First-principles data

CeS7Sr3 [Imm2] / HSE06 hybrid DFT / calculated band gap: 1.97 eV